We ran r2SCAN+rVV10 on Ge₂Bi₅ in P1 and found that its density is 8.54 g/cm³, its energy above competing phases is 58 meV/atom, its cohesive energy is 2.92 eV/atom and its states at Fermi level is 0.09 per eV per atom. When Ag₃ScGeO₅ in R3̄m is calculated with DFT (r2SCAN), the density is 6.62 g/cm³, the energy above competing phases is 185 meV/atom and the cohesive energy is 4.48 eV/atom. We ran DFT (r2SCAN) on Mg₃O₂ in P3̄m1 and found that its density is 3.00 g/cm³, its energy above competing phases is 172 meV/atom, its cohesive energy is 4.37 eV/atom and its states at Fermi level is 0.08 per eV per atom. When Li₁₀Rh₂H₇ in Pmm2 is calculated with DFT (r2SCAN), the density is 2.48 g/cm³, the cohesive energy is 2.58 eV/atom and the states at Fermi level is 0.153 per eV per atom. We ran r2SCAN+U on BiV₂O₆ in P1̄ and found that its density is 6.02 g/cm³. When CuCr₄VS₈ in Pmma is calculated with DFT (r2SCAN), the density is 3.88 g/cm³, the energy above competing phases is 23 meV/atom and the cohesive energy is 4.30 eV/atom. When LiMg₂Cr₈GaC₄ in Ama2 is calculated with DFT (r2SCAN), the density is 5.03 g/cm³, the energy above competing phases is 120 meV/atom, the cohesive energy is 4.07 eV/atom and the states at Fermi level is 0.27 per eV per atom. When V₂AlAs₃ in P6₃/mmc is calculated with r2SCAN+rVV10, the density is 5.78 g/cm³, the energy above competing phases is 202 meV/atom, the cohesive energy is 4.25 eV/atom and the states at Fermi level is 0.28 per eV per atom. When CoRu₂ in P3̄m1 is calculated with DFT (PBEsol), the density is 11.54 g/cm³, the energy above competing phases is 71 meV/atom and the states at Fermi level is 0.88 per eV per atom. We ran DFT (r2SCAN) on LuGa₃O₆ in P2₁/c and found that its density is 6.79 g/cm³, its energy above competing phases is 66 meV/atom and its cohesive energy is 5.48 eV/atom. We ran DFT (r2SCAN) on CrGa₄Ge in Pnnm and found that its density is 6.69 g/cm³, its energy above competing phases is 83 meV/atom, its cohesive energy is 3.12 eV/atom and its states at Fermi level is 0.26 per eV per atom. When BiP₂O₆F in C222₁ is calculated with r2SCAN+rVV10, the density is 4.70 g/cm³, the energy above competing phases is 117 meV/atom and the cohesive energy is 4.91 eV/atom. We ran r2SCAN+rVV10 on NbCuSiSb in P4/nmm and found that its density is 7.24 g/cm³, its energy above competing phases is 147 meV/atom, its cohesive energy is 4.89 eV/atom and its states at Fermi level is 0.35 per eV per atom. We ran DFT (r2SCAN) on K2NiF4-type Ca₂GeO₄ in I4/mmm and found that its density is 4.42 g/cm³, its energy above competing phases is 99 meV/atom and its cohesive energy is 5.48 eV/atom. In the lab, it shows a density of 4.42 g/cm³ (K2NiF4 type, 298 K, X-ray density, X-ray powder diffraction). We ran DFT (r2SCAN) on V₂CuSn in P4mm and found that its density is 7.70 g/cm³, its energy above competing phases is 146 meV/atom, its cohesive energy is 4.11 eV/atom and its states at Fermi level is 0.24 per eV per atom. We ran DFT (r2SCAN) on VMo₂Cr in P4/nmm (no spin) and found that its density is 8.77 g/cm³, its cohesive energy is 4.83 eV/atom and its states at Fermi level is 0.55 per eV per atom.